First-principles data

According to r2SCAN, Zn11NiBa in C2/m, no. 12 has a calculated Eg of 0.00 eV.